Crystal, System, Method, Remark, Result
amorphous HfO2 with 6.7 OH per nm², "reaction O-H* + Hf(NMe2)4 → O-Hf(NMe2)3* + HNMe2 (Hf(NMe2)4 = tetrakis(dimethylamido)hafnium) at a full inhibitor layer of trimethoxy(propyl)silane (bound by Si(nPr)(OMe)3 + H* → SiC5H13O2* + CH4O; 2.5 per nm²), 1.19 nm² cell", r2SCAN+rVV10, an unconfirmed saddle; one patch of a glass that a learned potential made, transition-state H–N distance (reacting atoms) 1.40 Å; transition-state Hf–O distance (reacting atoms) 2.33 Å; transition-state O–H distance (reacting atoms) 1.14 Å; transition-state Hf–N distance (reacting atoms) 2.35 Å
clean TiN(100) surface, "reaction RuCp2 → C10H9Ru* + H* (by C-H scission, with the H going to the surface's N; RuCp2 = bis(cyclopentadienyl)ruthenium) at a full inhibitor layer of butanal (bound by butanal → C4H7O* + ½ H2; 5.6 per nm²), less one molecule per cell,, supercell area of 1.78 nm²", r2SCAN+rVV10, a spectator ligand has slipped on or left its metal; an unconfirmed saddle, transition-state H–N distance (reacting atoms) 1.14 Å; transition-state C–H distance (reacting atoms) 1.59 Å; transition-state C–Ti distance (reacting atoms) 2.33 Å
amorphous Si3N4 surface with 4.3 NH2 nm⁻² and 4.3 NH nm⁻², "reaction N-H* + Hf(NMe2)4 → N-Hf(NMe2)3* + HNMe2 (Hf(NMe2)4 = tetrakis(dimethylamido)hafnium) at a full inhibitor layer of HCOOH (bound by HCOOH + NH2* → CHO2* + NH3; 4.3 per nm²), supercell area of 1.16 nm²", r2SCAN+rVV10, an unconfirmed saddle; one patch of a glass that a learned potential made; the slab has a lower form, shorter of the two H-N distances involved in the reaction at the transition state 1.22 Å; longer of the two H-N distances involved in the reaction at the transition state 1.43 Å; shorter of the two Hf-N distances involved in the reaction at the transition state 2.18 Å; longer of the two Hf-N distances involved in the reaction at the transition state 2.62 Å
amorphous SiO2 with 4.1 OH per nm², "reaction O-H* + Mo(NtBu)2(NMe2)2 → O-Mo(NtBu)2(NMe2)* + HNMe2 (Mo(NtBu)2(NMe2)2 = bis(tert-butylimido)bis(dimethylamido)molybdenum) at a full inhibitor layer of acetic acid (bound by AcOH + OH* → C2H3O2* + H2O; 3.4 per nm²), less one molecule per cell,, 1.45 nm² cell", r2SCAN+rVV10, an unconfirmed saddle; one patch of a glass that a learned potential made; the slab has a lower form, transition-state H–N distance (reacting atoms) 1.24 Å; transition-state Mo–O distance (reacting atoms) 3.43 Å; transition-state O–H distance (reacting atoms) 1.24 Å; transition-state Mo–N distance (reacting atoms) 2.08 Å